Simulation summary

* gas-phase proton-transfer reaction SiH₂Cl₂ + HCl → SiHCl₃ + H₂: transition-state theory with Eckart tunneling on ωB97M-V//ωB97X-D3(BJ) (remark: this method missed its lab check on rates) base-10 logarithm of the limiting high-pressure rate constant k_∞ in cm³ molecule⁻¹ s⁻¹ at 100 °C -34.5, base-10 logarithm of the limiting high-pressure rate constant k_∞ in cm³ molecule⁻¹ s⁻¹ at 200 °C -29.9, base-10 logarithm of the limiting high-pressure rate constant k_∞ in cm³ molecule⁻¹ s⁻¹ at 300 °C -26.9, base-10 logarithm of the limiting high-pressure rate constant k_∞ in cm³ molecule⁻¹ s⁻¹ at 400 °C -24.7